First-principles data

transition-state theory on optB88-vdW//r²SCAN+rVV10 predicts that the reaction O-H* + Hf(OiPr)4 → O-Hf(OiPr)3* + iPrOH (Hf(OiPr)4 = tetraisopropoxohafnium) on wurtzite CoO(0001) with 5.7 bridging OH per nm² (a model of native cobalt oxide) (1.40 nm² cell, gas at 10 Pa) (remark: r2SCAN+rVV10 missed its lab check on sticking probabilities; includes a rearrangement of the surface; this method nearly closes the oxide's gap) has a log10 of the net rate per site in s⁻¹, ignoring competing reactions (150 °C) of 4.1, a log10 of the net rate per site in s⁻¹, ignoring competing reactions (250 °C) of 4.1, a log10 of the net rate per site in s⁻¹, ignoring competing reactions (350 °C) of 4.0 and a log10 of the net rate per site in s⁻¹, ignoring competing reactions (450 °C) of 4.0.
r²SCAN+rVV10 predicts that Nb_W–H_ad complex in free-standing monolayer 2H-WSe2 (remark: the same atoms are lower as another defect; a lower bound, as the guest's own compounds aren't counted; not checked against measurements) has a formation energy when neutral (W-rich, with Nb from bcc Nb and H from H2 gas) of -0.41 eV and a formation energy when neutral (Se-rich, with Nb from bcc Nb and H from H2 gas) of -2.03 eV.
hybrid DFT (HSE06) predicts that an oxygen divacancy (VO–VO) in cubic scandium oxide (in its lowest form at each charge) (remark: the supercell may bias an open shell's anisotropy; not checked against measurements) has a lowest principal value of the elastic dipole (positive if it expands the crystal) (charge -1, Fermi level at the valence band top) of -0.4 eV, a middle principal value of the elastic dipole (positive if it expands the crystal) (charge -1, Fermi level at the valence band top) of 1.4 eV and a highest principal value of the elastic dipole (positive if it expands the crystal) (charge -1, Fermi level at the valence band top) of 4.2 eV.
r²SCAN+rVV10//rev-vdW-DF2 predicts that *AlH → *Al + *H on the mixed Al/Sc-terminated Al3Sc(111) surface (remark: this method puts whole depositions too far uphill) has a reaction energy (each species adsorbed separately) of -0.28 eV.
rev-vdW-DF2 on r²SCAN+rVV10 geometries predicts that the reaction Si-C + H2O → Si-OH + H-C of one molecule with one Si-C bond in Si40C44H60 model of a-SiC:H at 42 at% H (at one 1.9 Å bond picked for a low transition state, with the attacked Si bonded to 4 C, and the leaving C to 4 Si at angles of 86°, 121° and 122° to the bond) (remark: barely checked against measurements; the glass is a bond-switching model; probably about 0.2 eV too low, to judge by coupled cluster on molecules) has a transition-state energy (relative to the free gas and the empty glass) of 1.14 eV and an activation barrier (from the molecule's lowest state beside the bond) of 1.34 eV.
ωB97M-V/SMD//B3LYP-D4 gives the aqueous oxidation of the Ge-H bond of Ge(SiH3)2F-H (a cluster model of SiGe) by H2O2 (3 further explicit waters, etchant at 1 mol/L, multistep oxidation) (remark: this method missed its lab check; probably too high, as this functional overestimates saddles with a long O-O bond; ωB97M-V's barriers for Ge and SiGe are far above those from measured etch rates) a gas-phase electronic part of the Gibbs energy barrier at 25 °C of 61.3 kJ/mol, a continuum solvation part of the Gibbs energy barrier at 25 °C of 33.2 kJ/mol, a zero-point part of the Gibbs energy barrier at 25 °C of -2.7 kJ/mol, a thermal enthalpy part of the Gibbs energy barrier at 25 °C of 1.9 kJ/mol and an entropic (-TΔS) part of the Gibbs energy barrier at 25 °C of 47.5 kJ/mol.
PBEsol + Boltzmann transport with a constant relaxation time gives Sc3TlC (space group Pm-3m) (r2SCAN structure) (remark: the same calculation in r2SCAN missed its lab check on Hall coefficients for a constant mean free path; its Fermi surface is small, so slight doping could change this greatly) an ordinary weak-field Hall coefficient at 295 K (negative if electron-like) of -187 ×10⁻¹⁰ m³/C.
r²SCAN+rVV10 gives a substrate-free ultrathin HfO2 film (polar orthorhombic Pmn21 parent phase, (101) orientation, 4 cation layers) (indexed on a 3.4 × 5.1 × 3.8 Å cell, bare, faces named by its polarization as cut) (remark: not checked against measurements; the film left that phase as it relaxed, and what it became depends on the search) a mean bond length of O bound to 2 cations (at the polarization's negative face) of 2.02 Å, a mean Bader charge of O bound to 2 cations (at the polarization's negative face) of -1.27 e, a mean bond length of O bound to 3 cations (at the polarization's negative face) of 2.05 Å, a mean Bader charge of O bound to 3 cations (at the polarization's negative face) of -1.28 e, a mean bond length of O bound to 4 cations (at the polarization's negative face) of 2.23 Å and a mean Bader charge of O bound to 4 cations (at the polarization's negative face) of -1.36 e.
transition-state theory on rev-vdW-DF2//r²SCAN+rVV10 predicts that the reaction O-H* + MoCl5 → O-MoCl4* + HCl at a full inhibitor layer of butyl(dimethylamino)dimethylsilane (bound by SiMe2(nBu)(NMe2) + H* → SiC6H15* + C2H7N; 2.7 per nm²), less one molecule per cell, on amorphous Al2O3 with 7.2 OH per nm² (1.11 nm² cell, gas at 10 Pa) (remark: not checked against measurements; an unconfirmed saddle; one patch of a glass that a learned potential made; the reference layer relaxed to a lower form; the slab has a lower form; with estimated vibrations) has a Arrhenius activation energy of the reaction from the adsorbed state (400 °C) of 1.13 eV, a log10 of the rate constant of the reaction from the adsorbed state in s⁻¹ (400 °C) of 4.8 and a log10 of the reaction probability per collision (400 °C) of -6.5.
harmonic transition-state theory on RPBE//rev-vdW-DF2 predicts that SiHF* → SiF* + H* on Mo(111) has a log10 of the forward rate constant in s⁻¹ (200 °C) of 11.8, a log10 of the forward rate constant in s⁻¹ (300 °C) of 12.1, a log10 of the forward rate constant in s⁻¹ (400 °C) of 12.2 and a log10 of the backward rate constant in s⁻¹ (300 °C, per site at unit coverages) of 7.3.
ωB97M-V without VV10//ωB97X-D3(BJ) gives gaseous BMe(NH3) (name: ammine(methyl)boron) a dipole moment of 5.38 D.
r²SCAN with semicore states predicts that an In atom (bonded to 5 O at 2.05 to 2.19 Å) in amorphous In-Ga-Zn oxide (In:Ga:Zn = 1:3:6) (defect-free, quenched sample 1) (remark: such values missed their lab check, which had only other elements; a learned potential made the glass) has a quadrupole coupling C_Q of ¹¹⁵In of -214 MHz.
RPBE on r²SCAN+rVV10 geometries predicts that lone potassium atom on a free-standing one-layer 1H-WSe2 membrane with one vacant Se column (two Se atoms missing) (remark: the same calculation in r2SCAN+rVV10 missed its lab check) has a binding energy (at its deepest site, against the free atom, positive if bound) of 1.66 eV and an energy relative to an adatom on the pristine sheet (at its deepest site) of -1.19 eV.
harmonic transition-state theory on optB88-vdW//rev-vdW-DF2 predicts that the reaction O2* → 2 O* on Ir(111) precovered with 1.2 (MeCp) per nm² (1.61 nm² cell) (remark: the same calculation in rev-vdW-DF2 missed its lab check on clean surfaces' barriers; any barrier to entering the layer is left out) has a log10 of the reaction probability per collision from the gas (300 °C, if the layer doesn't block it) of 0.0.
B3LYP-D4/C-PCM gives the aqueous cleavage of the Si-N bond of Si(NH2)3-N(SiH3)2 (a cluster model of silicon nitride) by acetic acid (3 further explicit waters, etchant at 1 mol/L, associative path) (remark: this method missed its lab check; probably overstates the barrier, as another protonated group would leave first; ωB97M-V's Si-N barriers are far below those from measured etch rates) a Gibbs energy rise at 25 °C (between the two points that set ωB97M-V's barrier) of 114.0 kJ/mol.
PBE0-D3(BJ) gives gaseous Ga(tBu)3 a Ga-C distance (centre to ligand) of 2.016 Å, an intrinsic atomic orbital charge on the central Ga of 0.76 e and a Bader charge on the central Ga of 1.24 e.